Computed values

Q: What does r2SCAN give for Sr4RhPt [C2/c]?
A: The ΔEf is -0.45 eV/atom.

Q: What does r²SCANh give for Hg2WO4 [C2/c]?
A: The ΔEf is -1.48 eV/atom.
As measured, Hg2WO4 (phase not stated) has a formation enthalpy of -958 kJ/mol (298 K).

Task: estimate the r2SCAN result for Ca3(BO3)2 [R-3c].
Answer: ΔEf -3.15 eV/atom
Experimentally, Ca3(BO3)2 (R-3c) has a formation enthalpy of -3424.6 kJ/mol (298 K).

Q: What does r²SCAN+rVV10 give for Ag2HgSiTe3Se [P1]?
A: The ΔEf is -0.15 eV/atom.

Task: estimate the HSEsol result for Ca3MgTe4 [Cmmm].
Answer: ΔEf -1.62 eV/atom

Task: estimate the r2SCAN result for TlThF5 [P2_1/c].
Answer: ΔEf -3.77 eV/atom

Q: What does r2SCAN give for Ir2InGa2 [P4/nmm]?
A: The ΔEf is -0.26 eV/atom.

Task: estimate the r²SCAN+rVV10 result for Nb2Mn3Al [P6_3/mmc].
Answer: ΔEf -0.20 eV/atom